Simulation summary

DD-r2SCAN run on corundum (alumina), P substitutional on O, net spin 0 μB at charge +5 and 1 μB at charge +4 (remark: it has rearranged away from the named sites; an unsure charge correction) finished: mass-weighted displacement ΔQ between the charge states (+5/+4) = 1.52 amu^½ Å, largest displacement of an atom between the charge states (+5/+4) = 0.15 Å
harmonic transition-state theory on r2SCAN+rVV10//rev-vdW-DF2 run on AlH2I_ads → AlHI_ads + H_ads on aluminum-terminated theta-phase CuAl2(001) (remark: the same calculation in rev-vdW-DF2 missed its lab check on barriers) finished: log10 of the forward rate constant in s⁻¹ (200 °C) = 7.4, log10 of the forward rate constant in s⁻¹ (300 °C) = 8.4, log10 of the forward rate constant in s⁻¹ (400 °C) = 9.1, log10 of the backward rate constant in s⁻¹ (300 °C, per site at unit coverages) = 10.2, log10 of the reaction probability per collision from the gas (300 °C) = 0.0
HSE06 on r2SCAN geometries run on amorphous In-Ga-Zn oxide (In:Ga:Zn = 2:1:1), Ga atom (bonded to 4 O; 2.43 Å from the defect) at an O vacancy holding one H (charge +1; as H on metal; the missing O was bonded to 1 In and 2 Ga; nearest metals In at 1.9 Å, Ga at 2.4 Å, Ga at 2.7 Å, Zn at 3.2 Å and Zn at 3.3 Å) (remark: such values missed their lab check; a learned potential made the glass) finished: quadrupole coupling C_Q of ⁷¹Ga = 31.5 MHz
transition-state theory on r2SCAN+rVV10 run on TiSi2O6 with an amorphous structure, reaction Ti-O + H2O → Ti-OH + H-O of one molecule with one Ti-O bond, at one 2.18 Å bond picked for a low transition state and for a low product, with the attacked Ti bonded to 6 O, and the leaving O to 3 Ti at angles of 92° and 98° to the bond (remark: not checked against measurements; a learned potential made the glass; other bonds change too; the search is unsure in glasses with a metal; no tunnelling or back reaction) finished: log10 of the rate constant in s⁻¹ (once the molecule is beside the bond, 400 °C) = 9.9, log10 of the rate per bond in s⁻¹ (in equilibrium with the gas at 1 bar, 400 °C) = 9.0, log10 of the rate constant in s⁻¹ (once the molecule is beside the bond, 900 °C) = 11.3, log10 of the rate per bond in s⁻¹ (in equilibrium with the gas at 1 bar, 900 °C) = 7.2
r2SCAN+rVV10 run on CuInP2S6 monolayer (CuInP2S6-type), at -2% biaxial strain, relaxed from a polar start, dipole pointing up (remark: this method missed its lab check) finished: height of the mobile cation above the layer's middle = 1.365 Å
LAK on r2SCAN geometries run on low-density amorphous InGaZnO4 (5.53 g/cm³), O atom (bonded to 3 In and 1 Zn; 2.66 Å from the defect) at an O vacancy (charge 0; the missing O was bonded to 3 In and 1 Zn; nearest metals In at 1.7 Å, Zn at 2.0 Å, In at 2.5 Å, In at 2.9 Å and In at 2.9 Å) (remark: such values missed their lab check; a learned potential made the glass) finished: quadrupole coupling C_Q of ¹⁷O = -3.17 MHz
DFT-PBEsol run on polar Pca2₁ ZrO2 with cation-site fractions of 6.25% Ga and 6.25% Nb, stress-free, one quasi-random Zr28Ga2Nb2O64 cell (remark: not checked against measurements) finished: lattice constant a = 5.260 Å, lattice constant b = 5.023 Å, lattice constant c = 5.053 Å
DFT-HSE06 run on ordered Ga0.125Al0.875N in Cm, W interstitial, an ordered alloy, with the pure elements as reservoirs (remark: a lower state may be missing; a hybrid suits this metal reservoir poorly; not checked against measurements) finished: formation energy with Fermi level in mid gap = 9.97 eV, most stable charge with Fermi level in mid gap = 2 e, formation energy with Fermi level at valence band top (charge +4) = 1.44 eV, formation energy with Fermi level at valence band top (charge +3) = 2.60 eV, formation energy with Fermi level at valence band top (charge +2) = 4.74 eV, formation energy with Fermi level at valence band top (charge +1) = 7.67 eV
DFT-HSE06 run on Hf0.5Zr0.5O2 in the monoclinic P21/c phase with cation-site fractions of 3.12% Gd and 3.12% Ga and a compensating O-site vacancy fraction of 1.56%, stress-free, one quasi-random Hf15Zr15GdGaO63 cell (remark: not checked against measurements) finished: mean optical permittivity = 4.33
harmonic transition-state theory on optB88-vdW//rev-vdW-DF2 run on bond cleavage in cyclo[C(CCH)CHCHCHCH]* yielding cyclo[C(C)CHCHCHCH]* and CH* on the Mo(110) slab (remark: the same calculation in rev-vdW-DF2 missed its lab check on barriers) finished: log10 of the forward rate constant in s⁻¹ (200 °C) = 1.9, log10 of the forward rate constant in s⁻¹ (300 °C) = 4.0, log10 of the forward rate constant in s⁻¹ (400 °C) = 5.4, log10 of the backward rate constant in s⁻¹ (300 °C, per site at unit coverages) = 2.6
B2GP-PLYP-D3(BJ)//ωB97X-D3(BJ) run on the gas-phase dissociative ionization e⁻ + Si(OMe)(OEt) → Si(OEt)⁺ + OCH3 + 2 e⁻ (remark: not checked against measurements) finished: thermochemical threshold energy at 0 K = 10.78 eV
HSE06-D3(BJ)//r2SCAN+rVV10 run on amorphous HfO2 with 6.7 OH per nm², reaction [C4H4N]* + HfCl4 → Cl* + [C4H4N]HfCl3 at a full inhibitor layer of pyrrole (bound by pyrrole + OH* → C4H4N* + H2O; 3.3 per nm²), 1.19 nm² cell (remark: not checked against measurements; from a constrained structure, not a true saddle; one patch of a glass that a learned potential made; the products lie above the transition state) finished: transition-state energy (relative to the separated reactants) = -0.63 eV
RPBE run on a 3-atom Cu cluster on Ru(0001), lowest form found, unreacted with the surface (remark: the same calculation in r2SCAN+rVV10 missed its lab check) finished: binding energy per atom against isolated adatoms (positive if bound) = 0.14 eV, energy to detach one atom as an isolated adatom = 0.28 eV, energy per atom relative to the bulk metal = 0.11 eV, binding energy per atom against free atoms (positive if bound) = 2.93 eV
LAK on r2SCAN geometries run on amorphous In-Ga-Zn-O (In:Ga:Zn = 2:3:1), O atom (bonded to 1 In and 2 Ga at 1.88 to 2.05 Å), defect-free, quenched sample 2 (remark: such values missed their lab check; a learned potential made the glass) finished: quadrupole coupling C_Q of ¹⁷O = 6.20 MHz
r2SCAN+rVV10 run on a free-standing (001) film of 6 cation layers cut from polar orthorhombic (Pca21) HfO2, polar axis c, 1×2 cell, with 2 × (OH⁻ added on the positive face and H⁺ added on the negative face), doped with 1 Al for Hf and 1 interstitial H per 52 Å² cell, dopants in the middle layers (remark: not checked against measurements) finished: mean effective coordination number of Al = 5.8, mean bond length of Al = 1.931 Å, mean Bader charge of Al = 2.52 e, shortest distance from Al to H = 2.25 Å, mean change in the bond vectors far from the dopants = 0.03 Å
DFT-r2SCAN run on amorphous In-Ga-Zn oxide (In:Ga:Zn = 1:1:4), O atom (bonded to 1 Ga and 3 Zn; 3.96 Å from the defect) at interstitial H (charge -1; as a hydroxyl; nearest metals Zn at 2.4 Å, Zn at 2.5 Å, Ga at 2.5 Å, Ga at 2.8 Å and In at 3.2 Å) (remark: not checked against measurements; a learned potential made the glass; it may ionize in a larger cell; metals trap two of the electrons, and in HSE06 such forms are almost never as stable as charge +1; includes a lasting rearrangement of the glass; without the cell's charged background, about 0.2 eV higher per unit of positive charge; with the core hole its sign may differ) finished: initial-state O 1s binding-energy shift (relative to its element's mean in the defect-free film) = 0.29 eV, initial-state O 1s binding-energy shift (relative to the same atom without the defect) = 0.00 eV
r2SCAN on HSE06 geometries run on β-Ga2O3 in C2/m, Fe on Ga's site, charge +1, spin 2, on the Ga site with 6 O at a mean 2.00 Å, about C1 symmetry, nucleus: Ga with 4 O at 1.82 to 1.90 Å, 3.32 Å from the atom with the most spin (remark: the ground state is unsure; the isotropic part lacks core polarization; in a test radical the isotropic part was over 25% off the all-electron value) finished: isotropic ⁶⁹Ga hyperfine coupling a = 8.34 MHz, axial ⁶⁹Ga hyperfine coupling b (A∥ = a + 2b) = 1.00 MHz
r2SCAN+rVV10//rev-vdW-DF2 run on Ru(PF3)(a) → Ru(a) + PF3(a) on the RuAl(100) surface terminated by Al (remark: the same calculation in rev-vdW-DF2 missed its lab check) finished: activation barrier from the adsorbed reactant = 1.69 eV
PBEsol on HSE06 geometries run on cubic indium phosphide in F-43m, P interstitial, charge +2, spin 1/2, about C3v symmetry, nucleus: P with 4 In at 2.50 to 2.57 Å, 4.93 Å from the atom with the most spin, mean of 3 alike (remark: this charge is never the stable one; the isotropic part lacks core polarization; in a test radical the isotropic part was over 25% off the all-electron value) finished: isotropic ³¹P hyperfine coupling a = 23.2 MHz, axial ³¹P hyperfine coupling b (A∥ = a + 2b) = 3.51 MHz
r2SCAN+rVV10 run on slab model of the antipolar orthorhombic Pbca Hf0.5Zr0.5O2 (001) surface (free-standing, 4 cation layers), indexed on a 10.0 × 5.2 × 5.1 Å cell, Hf and Zr in alternate planes, bare (remark: not checked against measurements; the k-mesh can miss a band edge) finished: ionisation energy (mean of both faces) = 7.08 eV, electron affinity (mean of both faces) = 3.07 eV, calculated band gap (counting any surface states) = 4.0 eV
PBE0-D3(BJ)//ωB97X-D3(BJ) run on homolytic cleavage of the Bi–I bond in gaseous BiI (remark: not checked against measurements) finished: bond dissociation energy at 0 K = 2.23 eV
ωB97M-V/SMD//B3LYP-D4 run on joint attack of aqueous HF and H3O⁺ on cluster-modeled low-k organosilicate (Si(OSiH3)(CH3)2-OSiH3) with Si-O bond rupture, 3 further explicit waters, etchant at 1 mol/L, its parts already together, direct path with no adduct (remark: this method missed its lab check; the change with temperature is unreliable) finished: Gibbs energy barrier at 80 °C (largest rise from the reactants or any minimum reached first) = 88.6 kJ/mol, log10 of the Eyring rate per bond in s⁻¹ (80 °C, 1 mol/L of preassociated etchant) = -0.2
scalar-relativistic CCSD(T) run on C–Xe pair (neutral atoms, isolated), lowest electronic state found, classical scattering by the repulsive part of the potential, by centre-of-mass energy (remark: not checked against measurements) finished: momentum-transfer cross section (at 100 eV) = 3.20 Å², momentum-transfer cross section (at 300 eV) = 1.77 Å², momentum-transfer cross section (at 1000 eV) = 0.815 Å², momentum-transfer cross section (at 3000 eV) = 0.349 Å²
RPBE//r2SCAN+rVV10 run on monolayer MoS2, after replacing 11.5 S per nm² by 2 O each, reaction S(surface) + 2 H2O(g) → 2 O(surface) + H2S(g) + H2(g), 1.40 nm² cell (remark: not checked against measurements; a rebuilt layer, which a real surface needn't reach) finished: mean reaction energy (from zero up to this coverage) = 2.11 eV, mean reaction energy (from 8.6 per nm² up to this coverage) = 0.48 eV